| formula | space group | system | theory | density of states within about 0.4 eV of the Fermi level [states/eV per atom] |
|---|---|---|---|---|
| hexagonal CaHfCu₄Al₂ | P6̄m2, no. 187 | W atom occupying a Hf lattice site (W_Hf), substitution level 1/4 | AM05 | 0.416 |